Compound  Symmetry  System  Method  Remark  Average distance from Ca to its 6 nearest neighbors [angstrom]  Average distance from Sr to its 6 nearest neighbors [angstrom]
SrCaVO3  P2/c  2 + 2 superlattice  HSE06 hybrid DFT  not the ground state  2.400  2.483